{"formula": "(C5H6N5)2Cl2·H2O", "sg": "P2/c", "xc": "the Bethe-Salpeter equation (on r2SCAN's bands)", "BSE-calculated electron–hole binding energy of the lowest-lying spin-singlet exciton [eV]": 1.490, "exciton singlet–triplet splitting [meV]": 1240.7, "polarization-maximized oscillator strength of the lowest bright excitonic transition [per nm³]": 1.5, "total oscillator strength of the lowest bright exciton [per nm³]": 0.49, "offset above S1 of the lowest singlet exciton that is not optically dark [meV]": 0.000, "E(first bright exciton) − E(S1) [meV]": 0.000}
{"formula": "SrSiN2", "sg": "P2_1/c, No. 14", "xc": "the Bethe-Salpeter equation (on r2SCAN's bands)", "BSE-calculated electron–hole binding energy of the lowest-lying spin-singlet exciton [eV]": 0.487, "exciton singlet–triplet splitting [meV]": 109.2, "offset above S1 of the lowest singlet exciton that is not optically dark [meV]": 0.000}
{"formula": "Zr3SiO8", "sg": "I-42m, No. 121", "xc": "the Bethe-Salpeter equation (on r2SCAN's bands)", "BSE-calculated electron–hole binding energy of the lowest-lying spin-singlet exciton [eV]": 0.904, "E(first bright exciton) − E(S1) [meV]": 328, "offset above S1 of the lowest singlet exciton that is not optically dark [meV]": 0.000, "exciton singlet–triplet splitting [meV]": 35.5}
{"formula": "Pr2O2S", "sg": "P-3m1, No. 164", "xc": "the Bethe-Salpeter equation (on r2SCAN's bands)", "BSE-calculated electron–hole binding energy of the lowest-lying spin-singlet exciton [eV]": 0.422, "exciton singlet–triplet splitting [meV]": 93.3, "polarization-maximized oscillator strength of the lowest bright excitonic transition [per nm³]": 0.4, "total oscillator strength of the lowest bright exciton [per nm³]": 0.29, "offset above S1 of the lowest singlet exciton that is not optically dark [meV]": 0.000, "E(first bright exciton) − E(S1) [meV]": 0.000}
{"formula": "(CH3NH3)2HgI4", "sg": "Cmce, No. 64", "xc": "the Bethe-Salpeter equation (on r2SCAN's bands)", "BSE-calculated electron–hole binding energy of the lowest-lying spin-singlet exciton [eV]": 0.517, "E(first bright exciton) − E(S1) [meV]": 494, "offset above S1 of the lowest singlet exciton that is not optically dark [meV]": 494, "exciton singlet–triplet splitting [meV]": 218.0}
{"formula": "NaRhO2", "sg": "P63/mmc", "xc": "the Bethe-Salpeter equation (on r2SCAN's bands)", "BSE-calculated electron–hole binding energy of the lowest-lying spin-singlet exciton [eV]": 0.818, "exciton singlet–triplet splitting [meV]": 393.4, "polarization-maximized oscillator strength of the lowest bright excitonic transition [per nm³]": 2.8, "total oscillator strength of the lowest bright exciton [per nm³]": 1.87, "offset above S1 of the lowest singlet exciton that is not optically dark [meV]": 415, "E(first bright exciton) − E(S1) [meV]": 599}
{"formula": "BaZrO3", "sg": "Imma, No. 74", "xc": "the Bethe-Salpeter equation (on r2SCAN's bands)", "BSE-calculated electron–hole binding energy of the lowest-lying spin-singlet exciton [eV]": 0.462, "exciton singlet–triplet splitting [meV]": 33.8, "polarization-maximized oscillator strength of the lowest bright excitonic transition [per nm³]": 1.89, "total oscillator strength of the lowest bright exciton [per nm³]": 0.63, "offset above S1 of the lowest singlet exciton that is not optically dark [meV]": 305, "E(first bright exciton) − E(S1) [meV]": 324}
{"formula": "CaHBr", "sg": "P4/nmm, No. 129", "xc": "the Bethe-Salpeter equation (on r2SCAN's bands)", "BSE-calculated electron–hole binding energy of the lowest-lying spin-singlet exciton [eV]": 0.517, "exciton singlet–triplet splitting [meV]": 389.6, "offset above S1 of the lowest singlet exciton that is not optically dark [meV]": 95, "E(first bright exciton) − E(S1) [meV]": 95}